Computed values

compound & space group & system & functional & remark & result \\
\hline
YZr5Zn6(001) slab & Immm, no. 71 & 14.1 Å thick & HISS & doubtful: it includes the strain energy of another functional's geometry & surface energy 1.91 J/m2 \\
HfV3N4 & Pm-3m, no. 221 & - & r2SCAN meta-GGA & - & formation energy -1.27 eV/atom \\